| crystal | system | method | remark | net Cu growth per cycle (400 °C) [atoms/nm²] |
|---|---|---|---|---|
| ABC-type thermal ALD of Cu on Cu(111) (A = Cu(acac)2, B = CH3CH2I, C = H2) | doses: 10 Pa for 2 s then 100 Pa for 10 s then 100 Pa for 10 s, with 5 s purges, acac: acetylacetonate | a mean-field microkinetic model on RPBE//rev-vdW-DF2 (worse than guessing on published processes) | this model missed its lab check; the precursor already loosens a ligand as it lands; the model has no sink for the precursor's carbon, so any that stays limits growth; etching; that may be false, as this functional puts deposition too far uphill; etching may be this functional's error | -1.3 |